DFT results

crystal; symmetry; case; method; remark; result
ZrLi8O6; R-3; strained +3.6% in shear between [11-20] and [1-100]; GGA-PBEsol; -; "E_strain 2.266 meV per atom; shear component of the stress tensor 2.279 GPa"
ordered ScSbSe0.5Te2.5; Cm; -; PBE+D3(BJ); -; enthalpy of formation -0.7 eV/atom
ordered W0.75Mo0.25Te2; Pm; P = 2 GPa; r2SCAN+rVV10; -; density of electronic states g(E) within roughly 0.4 eV on either side of the Fermi level 0.272 states/eV per atom
CdHgS2; P-4m2; -; r²SCAN; -; "elastic constant C33 70.18 GPa; elastic constant C44 23.55 GPa; ν (Hill average) 0.379; longitudinal sound velocity v_l (polycrystalline) 3.647 km/s; isotropic aggregate V_S 1.611 km/s; Debye temperature from elastic constants 183.2 K"
InAgSb2; P-6m2; -; MACE-MPA-0 (machine-learned potential); -; K_0 51 GPa
Ga2PtLi; Fm-3m; -; GGA-PBE; -; lowest optical phonon frequency at Γ (imaginary shown as negative) 125.1 cm⁻¹
WGeSi; Fdd2; -; GGA-PBEsol; -; density of electronic states g(E) within roughly 0.2 eV on either side of the Fermi level 0.407 states/eV per atom
Hf2Zr2S3Se5; -; sheet; GGA-PBE; -; ionisation energy 5.7 eV
Ga5Al3N8; Cm; -1.2% biaxial strain in the (001) plane; GGA-PBE; -; "a-axis lattice constant 10.89 Å; cell parameter along the b axis 6.291 Å; unit-cell edge length c 5.197 Å; density ρ 5.053 g cm⁻³; nearest-neighbor distance averaged over all atoms 1.908 Å; shortest N nearest-neighbour distance 1.886 Å"
Ca2AuN; Fm-3m; at 5 GPa; WC; doubtful: the gap is so narrow that the bands may be inverted; hole conductivity effective mass (directional harmonic mean) 0.228 m0
Ga3PAs2; Imm2; -2.25% [001] uniaxial strain, lateral dimensions fixed; PET-OMAD-S (machine-learned potential); -; lowest optical phonon frequency at Γ (imaginary shown as negative) 68.72 cm⁻¹
AlB2-type niobium diboride; P6/mmm; +1% uniaxial strain parallel to [1-100]; r²SCAN; -; ⟨ε_⊥⟩ -0.223 %